First-principles data

SiClF3 [R3m] | BSE on r2SCAN | X-ray linear dichroism (XLD) at the chlorine K edge 0.71 Mb | E_CBM − E_peak for the first Cl K-edge XANES peak (BSE) 4.4 eV